r2SCAN run on orthorhombic Sr2ZnSbBi (space group No. 36) (remark: doubtful: a reported test of magnetic order or of stability may not show what is said of it) finished: highest Γ-point phonon frequency of the simulation cell = 160.5 1/cm
LDA run on trigonal CaMgVI6 (space group No. 149) finished: net spin moment = 0.3 μ_B/atom
CHGNet 0.3.0 (machine-learned potential) run on V2Pd (space group P4/nmm), at 2 GPa (remark: without LO-TO splitting) finished: highest optical phonon frequency at Γ = 241 1/cm
PET-MAD-S 1.6 (machine-learned potential) run on cubic MgYPt2 (space group No. 225) finished: polycrystalline shear modulus in the Voigt-Reuss-Hill approximation = 14.68 GPa, isotropic Young's modulus in the Voigt–Reuss–Hill (VRH) scheme = 41.97 GPa, c11 = 116.6 GPa, c12 = 90.51 GPa, c44 = 15.88 GPa, Poisson's ratio νH in the Hill approximation = 0.429
PBEsol run on tetragonal PtAu2Zn3 (space group No. 123) finished: E_f = -0.3 eV per atom
r2SCAN run on orthorhombic Ru2RhAl3 (space group No. 65) finished: electron-phonon resistivity at 300 K = 8 uOhm cm
r2SCAN run on rhombohedral La2CoGa (space group No. 160) (remark: doubtful: the average over energy may be far from the value at the Fermi level itself, and can even change the other way) finished: density of electronic states g(E) within roughly 0.2 eV on either side of the Fermi level = 0.755 states/eV per atom
HSE06+D3(BJ) run on trigonal Ti4S2Se5Te (space group No. 156) finished: density of electronic states g(E) within roughly 0.4 eV on either side of the Fermi level = 0.212 states/eV per atom
mBEEF run on CrMn2Si (space group Fm-3m), on the lattice of WMn2Si (remark: doubtful) finished: density of electronic states g(E) within roughly 0.2 eV on either side of the Fermi level = 1.152 states/eV per atom, avg. Fermi velocity vF = 2.673 10⁵ m/s, spin polarisation near the Fermi level = -49.70 %, highest spin moment of any atom = 2.854 μ_B
r2SCAN run on triclinic RbScGeBr3Cl3 (space group No. 1) finished: mean nearest-neighbour (NN) distance of bromine for a coordination number of 2 = 2.726 Å
r2SCAN+D3(BJ) run on LaYO2H2 (space group P-4m2), 2 + 2 superlattice finished: static dielectric constant κ = 16
r2SCAN run on trigonal In2GaAl3Sb6 (space group No. 157) finished: lowest zone-center optical phonon frequency (negative if imaginary) = 42.43 1/cm
HSE06 run on tetragonal MoNi6Zn (space group No. 123) finished: polycrystalline shear modulus in the Voigt-Reuss-Hill approximation = 104.0 GPa, isotropic Young's modulus in the Voigt–Reuss–Hill (VRH) scheme = 268.1 GPa, c11 = 310.0 GPa, c12 = 169.9 GPa, c13 = 162.0 GPa, c33 = 294.8 GPa
HSE06 run on tetragonal ordered SrSe0.8Te0.2 (space group No. 87) finished: lowest zone-center optical phonon frequency (negative if imaginary) = 65.44 1/cm
PBEsol run on monoclinic CsRb2Ir3Se6 (space group No. 8) finished: lowest zone-center optical phonon frequency (negative if imaginary) = 65.02 1/cm
HSE06 run on trigonal MgCd2HgTe4 (space group No. 156) finished: calculated Eg = 1.1 eV